Calculated properties

1. reaction Ru(Me-amd)2(CO)2* → Ru(CH3NC(CH3)NCH2)(Me-amd)(CO)2* + H* on Ru(0001) precovered with 23.9 B per nm², 1.59 nm² cell, Me-amd: N,N'-dimethylacetamidinate: RPBE//rev-vdW-DF2 (remark: the surface itself rearranges; the saddle has no imaginary mode on a rigid slab; the search may have missed a lower arrangement of the layer) activation energy (Ea) relative to the adsorbed reactant state 1.00 eV
2. In-Ga-Zn oxide (amorphous, 1:1:2 metal atomic ratio), O atom (bonded to 1 Ga and 2 Zn; 2.99 Å from the defect) at an O vacancy with one H 2.2 Å away (charge -1; as H on metal; the missing O was bonded to 2 Ga and 1 Zn; the metals nearest to the vacant site are Ga at 1.6 Å, Zn at 1.7 Å, Ga at 2.7 Å, Zn at 3.1 Å and Zn at 3.2 Å): r²SCAN (remark: such values missed their lab check; a learned potential made the glass; metals trap two of the electrons, and in HSE06 such forms are almost never as stable as charge +1; includes a lasting rearrangement of the glass) ¹⁷O NMR quadrupolar coupling parameter C_Q 4.82 MHz, electric field gradient asymmetry parameter 0.31
3. H interstitial in an amorphous Ga-Zn mixed oxide (Ga:Zn = 1:5 by moles of metal), independent structural model 1 with 150 atoms: HISS + transition-state theory with r2SCAN prefactors (remark: a learned potential made the glass; the activation energy is too high, to judge by measurements) Arrhenius pre-exponential of the diffusivity as log10(D0 in cm²/s), q = +1, T = 100–400 °C -0.8
4. Ni2Si (Pnma), Re on Ni's site, the lowest of the inequivalent sites, rich limits set by the pure elements or spontaneous vacancies, ignoring other compounds: r²SCAN (remark: not checked against measurements) defect formation energy of dissolved Re, Ni-rich chemical potentials, bulk Re reference 1.01 eV, defect formation energy of dissolved Re, Si-rich chemical potentials, bulk Re reference 0.22 eV
5. zinc blende AlN co-doped with 8.33% Mg and 8.33% Sn on the cation sites, fully relaxed, single Al40Mg4Sn4N48 SQS: GGA-PBEsol (remark: not checked against measurements) a 4.447 Å
6. gas-phase reaction WF6 + Si(NH2)(OSiH3)3 → W(NH2)F5 + SiF(OSiH3)3, second reactant: a molecular model of an amino group on oxide; surface modeled: silicon oxynitride: ωB97M-V//ωB97X-D3(BJ) (remark: not checked against measurements; DFT didn't confirm the whole path) enthalpy of the singlet transition state for step 1 of 2 relative to the separated reactants at 298 K 27.8 kJ mol⁻¹
7. baddeleyite-type hafnia, pair made of Ca replacing Hf and C replacing O, net charge +2, at the O lattice position having 3 Hf atoms 2.04 to 2.14 Å away: r²SCAN q_Bader(Hf) for one atom 3.8 Å from the defect center 2.64 e, q_Bader(Hf) for one atom 3.9 Å from the defect center 2.64 e, q_Bader(O) for one atom 3.9 Å from the defect center -1.35 e, q_Bader(O) for one atom 4.7 Å from the defect center -1.33 e
8. vanadium trialuminide (#139), D0₂₂-type, tensile strain along [110] with all other stress components relaxed: GGA-PBEsol σ_true (tension, ε = 15%) 23.3 GPa, σ_true (tension, ε = 17.5%) 24.1 GPa, σ_true (tension, ε = 20%) 24.0 GPa, σ_true (tension, ε = 22.5%) 22.5 GPa
9. bare β-phase Si3N4 (0001) surface, reaction SiCl3* → SiCl2* + Cl* (further dissociation; following Si2Cl6 → SiCl3* + SiCl3*; the grafted Si is bonded to one N of the surface; SiCl3 = trichlorosilyl), 1.50 nm² surface cell: r2SCAN+rVV10 (remark: the starting surface has a lower form) ZPE correction to Ea -0.02 eV
10. reaction of HF with TaO(OH)2–OTaO(OH)2 (model compound for Ta2O5) that cleaves the Ta–O linkage in aqueous solution, with 2 extra explicit water molecules and 1 M etchant, route where the new group first attaches to the metal: ωB97M-V/SMD//B3LYP-D4 (remark: this method missed its lab check; the change with temperature is unreliable; the vibrations don't confirm a saddle; the metal has fewer neighbors than in many solids, so may react far more easily than its film; the metal may hold too few waters; ωB97M-V's barriers on metals are below measured ones; forms with a further bridge, which can be much lower, were left out) ΔG‡ at 80 °C (maximum rise in G from the reactants or any prior minimum) 67.6 kJ mol⁻¹, common logarithm of the transition-state theory (TST) rate per bond per second in 1 molar etchant at 80 °C 2.9
11. the gas-phase abstraction Rh(EtCp)(chd) + Br → Rh(cyclo[CH2CHCHCHCHCH])(EtCp) + HBr, chd: 1,3-cyclohexadiene: transition-state theory with Eckart tunneling on PBE0-D3(BJ)//ωB97X-D3(BJ) (remark: not checked against measurements; overstated, as the saddle lies below the reactants) log10 of the bimolecular rate constant in cm³/(molecule·s) at 100 °C (high-pressure limit) -9.6, log10 of the bimolecular rate constant in cm³/(molecule·s) at 200 °C (high-pressure limit) -9.5, log10 of the bimolecular rate constant in cm³/(molecule·s) at 300 °C (high-pressure limit) -9.5, log10 of the bimolecular rate constant in cm³/(molecule·s) at 400 °C (high-pressure limit) -9.6
12. reaction of H2SO4 with Al(OH)2(H2O)–NHAl(OH)2(H2O) (model compound for AlN) that cleaves the Al–N linkage in aqueous solution, 1 M pre-complexed etchant, +3 explicit H2O, new metal-ligand bond forms first: r2SCAN-D4/SMD//B3LYP-D4 (remark: this method missed its lab check; the metal has fewer neighbors than in many solids, so may react far more easily than its film; the metal may hold too few waters; ωB97M-V's barriers on metals are below measured ones; forms with a further bridge, which can be much lower, were left out) ΔG‡ at 25 °C (maximum rise in G from the reactants or any prior minimum) 64.8 kJ mol⁻¹, decadic logarithm of the Eyring–Polanyi rate per bond in s⁻¹ at 25 °C with the pre-formed etchant complex at 1 mol dm⁻³ 1.4
13. amorphous Si2N2O with 1.7 NH2, 3.4 OH and 3.4 NH per nm², O atom (in O2; bonded to O; accepting an H bond from N) of reacted O3 (split into O2 (on Si) and H2NO (with NH2 from the slab, with no bond to the surface)), coverage 0.85 per nm²: PBEsol ΔSCF on r2SCAN+rVV10 geometries (remark: its lab check passed, but had no case like this; one small patch, and a learned potential made the glass; the surface is metastable, as it has a lower form; other products may be lower; less sure, as electrons probably drifted into a level that the hole pulls down) EB(O 1s) (adsorbate-free surface E_vac = 0, calibrated to one experimental line) 537.15 eV, EB(O 1s) − EB(substrate O 1s) 0.81 eV
14. gaseous Rh(O2CH), name: (formato)rhodium: G0W0@ωB97X-D3(BJ)//ωB97X-D3(BJ) (remark: not checked against measurements) ionization energy of occupied level 7, counted from the highest, degenerate levels grouped 11.1 eV, ionization energy of occupied level 8, counted from the highest, degenerate levels grouped 11.3 eV, ionization energy of occupied level 9, counted from the highest, degenerate levels grouped 11.9 eV, ionization energy of occupied level 10, counted from the highest, degenerate levels grouped 14.7 eV, ionization energy of occupied level 11, counted from the highest, degenerate levels grouped 15.4 eV, ionization energy of occupied level 12, counted from the highest, degenerate levels grouped 16.3 eV
15. the aqueous conversion of [Co(C6H4O7)(H2O)3]⁻ (octahedral, singlet, ligand bound by 1 alcohol O and 2 carboxyl O) to [Co(C6H5O7)(OH)(H2O)2]⁻ (octahedral, singlet, ligand bound by 1 alcohol O and 2 carboxyl O, protonated at carboxyl O), balanced by liquid water; ligand, in any protonation state: citrate: PBE0-D3(BJ)/SMD//B3LYP-D4 with no outer waters (remark: not checked against measurements) standard Gibbs free energy change at 25 °C -2.5 kJ mol⁻¹
16. zinc-blende ZnSe, Ba replacing Zn: HSE (remark: a charge may not be stable; the host's gap may be too narrow) (+1/+2) CTL above the VBM 0.16 eV, (+1/+2) CTL below the CBM 2.26 eV, (0/+1) CTL above the VBM 0.18 eV, (0/+1) CTL below the CBM 2.24 eV
17. wurtzite AlN (P63mc), Li on Al's site next to S on N's site, charge 0, spin 1/2, about Cs symmetry, nucleus: S with 1 Li at 2.17 Å and 3 Al at 2.19 to 2.26 Å, part of the defect, 3.12 Å from the atom with the most spin: DD-PBE0 on HSE06 geometries (remark: the isotropic part lacks core polarization) isotropic hyperfine parameter a for ³³S 11.8 MHz, ³³S axial hyperfine coupling constant b (where A∥ = a + 2b) 4.66 MHz
18. aqueous reaction WO2(OH)-NHWO2OH + F⁻ (W–N cleavage, cluster model of an oxidized W nitride surface), with 3 extra explicit water molecules and 1 M etchant, route where the new group first attaches to the metal: LC-ωPBE-D3(BJ)/SMD//B3LYP-D4 (remark: this method missed its lab check; the metal has fewer neighbors than in many solids, so may react far more easily than its film; the metal may hold too few waters; ωB97M-V's barriers on metals are below measured ones; forms with a further bridge, which can be much lower, were left out) ΔG‡ at 25 °C (maximum rise in G from the reactants or any prior minimum) 32.9 kJ mol⁻¹, common logarithm of the transition-state theory (TST) rate per bond per second in 1 molar etchant at 25 °C 7.0
19. wurtzite GaN (P63mc), Cd on Ga's site next to Fe on Ga's site, in its lowest form at each charge: DD-r2SCAN (remark: not checked against measurements) ΔV_rel (q = -1, EF = EV) 9.7 Å^3, ΔV_rel (q = -1, EF = EC) 3.6 Å^3, change in formation energy per unit tensile biaxial strain in the (001) plane for charge state -1 with the Fermi level at the valence band maximum -178 meV/%, strain derivative of the defect formation energy for uniaxial stress along [100] (tensile strain positive), charge state -1, EF at the VBM, minimum over defect orientations -61 meV/%, max ∂E_form/∂ε for [100] uniaxial stress, tension positive, maximum taken over orientations, charge state q = -1, εF = VBM -59 meV/%
20. unpassivated diamond (100) 2×1 with symmetric dimers, C atom (in CH2AlCl; bonded to 2 H and Al, and to C of the surface) of reacted AlMe2Cl (split into CH2AlCl (on C), CH3 (on C) and H (on C)), at a coverage of 0.99/nm²: r2SCAN+rVV10 (remark: other products may be lower) shortest C–H bond length 1.09 Å, largest bonded C–H distance 1.10 Å, C–Al bond length 1.96 Å, C–C bond length to the surface 1.54 Å, height relative to the topmost heavy atom of the surface before adsorption 1.6 Å
21. MoP (P-6m2), Mn migration by the vacancy mechanism, on Mo's site, paired with a vacancy of Mo: PBEsol on r2SCAN geometries transition-state manganese magnetic moment 1.36 Bohr magnetons
22. pristine rhodium (111) substrate, surface Rh atom (bonded to 9 Rh, and to Co of the adsorbate; level with the adsorbate-free surface's top heavy atom; one of 3 alike) beside the adsorbed product of the step Co(C5H5)(CO)* → Co(C5H5)* + CO* (earlier: CoCp(CO)2 dissociates at its bond to CO), at a coverage of 1.01/nm²: r2SCAN on r2SCAN+rVV10 geometries (remark: may be in another magnetic state; the product may have lower forms) ground-state Bader charge of Rh -0.10 e, atoms-in-molecules (AIM) charge on Rh with the core vacancy present and its charge counted -0.22 e, difference between the highest and lowest initial-state Rh 3d5/2 shifts of like atoms 0.06 eV
23. 3C-silicon carbide (#216), pair made of a H interstitial and a Si vacancy defect, lowest-energy configuration for each charge state: r²SCAN (remark: the spin is unsure; not checked against measurements) (−1/0) CTL above the VBM 1.12 eV, pressure derivative of the (0/-1) level position above the valence-band maximum -5 meV/GPa, pressure dependence of the (0/-1) level depth below EC, d(EC − ET)/dP 2 meV/GPa
24. alpha-aluminum oxide (#167), pair made of N replacing O and Hf replacing Al, charge +1, spin 1/2, about C1 symmetry, nucleus: Al with 5 O at 1.81 to 2.04 Å and 1 N at 1.93 Å, 1.93 Å from the atom with the most spin: HSE (remark: the isotropic part lacks core polarization) ²⁷Al Fermi contact coupling A_iso -22.8 MHz, ²⁷Al anisotropic hyperfine constant b (A∥ = a + 2b) 1.33 MHz